{"compound": "m-HfO2", "system": "In dopant on a Hf site complexed with a La dopant on a Hf site, charge -1, spin 1/2, about C1 symmetry, nucleus: Hf with 7 O at 2.03 to 2.31 Å, 2.16 Å from the atom with the most spin", "method": "DD-PBE0 on HSE06 geometries", "remark": "this charge is never the stable one", "∫(ρ↑ − ρ↓) dV over the atom's Voronoi cell [electrons]": 0.002}
{"compound": "4H-SiC", "system": "Ti dopant on a Si site complexed with interstitial C, 4H polytype, charge -1, spin 1/2, on the quasi-cubic site of Si, about Cs symmetry, nucleus: Si with 4 C at 1.84 to 1.91 Å, 4.39 Å from the atom with the most spin, mean of 2 alike", "method": "DD-PBE0 on HSE06 geometries", "∫(ρ↑ − ρ↓) dV over the atom's Voronoi cell [electrons]": 0.007}